Simulation summary

compound & space group & case & functional & remark & result \\
\hline
Mn2Ni9Sb & P4/mmm & - & DFT (PBEsol) & - & a-axis lattice constant 3.583 Å; lattice parameter c 10.60 Å \\
InSnI$_3$ (110) & C2/m, #12 & film thickness 4.3 Å & DFT (r2SCAN) & - & calculated E$_g$^dir 2.786 eV \\
3R-moly disulfide & - & iodine at the sulfur position (site 2 of 2), substituted fraction x = 1/32 & rVV10 & - & net spin magnetization integrated over the cell 1 μB; largest local spin magnetic moment μ$_{spin}$ 0.186 μB \\
Y2OBr2 & - & neutral Br vacancy (4-fold site) in a sheet, 20-atom cell & TASK & - & calculated occupied-unoccupied gap 0.000 eV \\
Zn$_2$Al$_7$ & P$\bar{3}$1m, #162 & - & r²SCAN+D3(BJ) & - & density of states within about 0.2 eV of the Fermi energy 0.323 states/eV per atom \\
A15 V$_3$Ge & - & rhodium at the germanium position, substituted fraction x = 1/8 & r²SCAN+SOC & - & density of states within about 0.4 eV of the Fermi energy 1.054 states/eV per atom \\
Ca$_2$IrO$_4$ & Cmmm, #65 & neutral calcium vacancy, 28 atoms per supercell & MS-B86bl & - & density of states within about 0.4 eV of the Fermi energy 0.495 states/eV per atom \\
FeCo$_2$B & - & (010) slab, ~10 Å thick & hybrid DFT (HSE06) & - & calculated band gap E$_g$ 0.0 eV \\
ZrRu$_{17}$ & P$\bar{6}$m2, #187 & long dopant–dopant distance & DFT (r2SCAN) & doubtful & E(pair) − E(isolated defects) 0.168 eV \\
magnesium difluoride & - & (110) slab, about 10 Å thick, with chlorine in place of the outermost fluorine & DFT (PBEsol) & - & conduction band minimum below the vacuum level 3.7 eV \\
Sc$_2$Ti$_2$Ni$_8$AlGa$_3$ & Cm, #8 & - & DFT (r2SCAN) & - & mass density 6.771 g/cm³; mean NN distance 2.455 Å; a-axis lattice constant 17.14 Å; cell parameter along the b axis 4.013 Å; lattice parameter c 6.954 Å; ∠(a, c) of the conventional cell 113.9 ° \\
Pd3CuSe6 & R3 & Ni substituting for Pd (site 1 of 3), 1 in 12 & DFT (PBEsol) & - & density of states within about 0.4 eV of the Fermi energy 0.443 states/eV per atom \\
B$_7$P$_4$AsSb$_2$ & Cm, #8 & neutral antimony vacancy (site 1 of 2), 28-atom cell, μ$_i$ = μ$_i$(pure element) & DFT (r2SCAN) & - & E$_{form}$ 3.8 eV \\
BaPdZnAl & R3m, #160 & neutral palladium on the aluminum site, 32 atoms per supercell & MS1 & - & density of states within about 0.4 eV of the Fermi energy 0.622 states/eV per atom \\
KBiTe$_2$ (10$\bar{1}$0) & R$\bar{3}$m, #166 & film thickness 6.5 Å & DFT (PBEsol) & - & calculated band gap E$_g$ 0.0 eV \\
ordered Si$_{0.5}$Ge$_{0.5}$C & P$\bar{4}$m2, #115 & - & hybrid DFT (HSE06) & - & atomic volume 11 Å3/atom \\
YInSe2S & Cm & - & HSE06+D3 & - & ⟨d$_{NN}$⟩ for Se 2.668 Å; ⟨d$_{NN}$⟩ for S 2.472 Å \\
RhAuSn$_2$ & P$\bar{3}$m1, #164 & - & hybrid DFT (HSE06) & doubtful: it includes the strain energy of another functional's geometry & ΔH$_f$ -0.4 eV atom⁻¹ \\
ScInTe$_2$ & R3m, #160 & antimony at the tellurium position (site 1 of 2), substituted fraction x = 1/14 & r²SCAN+SOC & doubtful: it includes the strain energy of another functional's geometry & substitutional energy 1.1 eV \\
Cs$_3$Rb$_2$AuBiSb & R3m, #160 & - & DFT (r2SCAN) & - & atomic volume 44 Å3/atom \\
Zr$_2$Zn$_3$Ga$_3$ & Pmmm, #47 & - & hybrid DFT (HSE06) & - & density of states within about 0.4 eV of the Fermi energy 0.218 states/eV per atom \\
wolframite indium orthotantalate (001) & - & film thickness 7.8 Å & TPSS & - & IP 6.6 eV \\
Pd4Sn & Fdd2 & neutral Pd-on-Sn antisite, 30-atom cell, Pd-rich & hybrid DFT (HSE06) & doubtful: it includes the strain energy of another functional's geometry & E$_{form}$ -0.2 eV \\
chalcopyrite copper aluminum selenide & I$\bar{4}$2d, #122 & tin at the selenium position, substituted fraction x = 1/16 & DFT (r2SCAN) & doubtful & net spin magnetization integrated over the cell 0.222 μB; largest local spin magnetic moment μ$_{spin}$ 0.043 μB \\